Calculated properties

We ran PBEsol + Landauer transport on N at the Σ3 (112)[1-10] symmetric tilt grain boundary (coherent twin) in bcc W (interstitial, 2.71 solute atoms per nm²) (remark: the same calculation in r2SCAN missed its lab check on pure metals' clean boundaries; may not be converged) and found that its change in specific resistance relative to the clean grain boundary is 0.131 fΩ m², its RA is 1.10 fΩ m², its average electron reflection coefficient is 50.2 % and its areal Landauer conductance is 0.4582 ×10¹⁵ S/m².

We ran r²SCAN + Landauer transport on C substituting for Si at the Σ9 (221)[1-10] symmetric tilt grain boundary in fluorite CoSi2 (2.36 solute atoms per nm²) (remark: this method missed its lab check on pure metals' clean boundaries; may not be converged) and found that its change in specific resistance relative to the clean grain boundary is 0.56 fΩ m², its RA is 2.54 fΩ m², its average electron reflection coefficient is 67.3 % and its areal Landauer conductance is 0.2654 ×10¹⁵ S/m².